Calculated properties

| compound | space group | case | functional | result |
|---|---|---|---|---|
| AuCu3Sn2Bi2 | #156 | - | r2SCAN+rVV10 | DOS within ~0.4 eV of E_F 0.396 states/eV per atom |
| Y2NiIn | - | slab model of the (110) surface, thickness ≈ 7 Å, indices referred to the ordered cell | HSE06 | DOS within ~0.2 eV of E_F 0.674 states/eV per atom |
| In5Ga3As8 | #156 | - | HSE06 | theoretical largest E_g near the Fermi energy 0.469 eV; theoretical energy separation between the highest filled and lowest empty states 0.469 eV |
| Nb3AsP2 | Fdd2 | (010) surface, 7.1 Å film | MACE-MPA-0 (machine-learned potential) | γ_surf 1.7 J/m^2 |
| CrPS3Te | #12 | isolated sheet, 1 layer thick | LDA | conduction band minimum below the vacuum level 5.5 eV |
| SrCaPd6Ga | #8 | - | GGA-PBEsol | atomic volume 18 A^3/atom |
| Cu4Al | P-3m1 | (10-10) surface, 9.1 Å film | LDA | theoretical energy band gap 0.0 eV |
| La2CoSi | #160 | - | LDA | DOS within ~0.2 eV of E_F 1.042 states/eV per atom; average Fermi velocity 2.181 10⁵ m/s |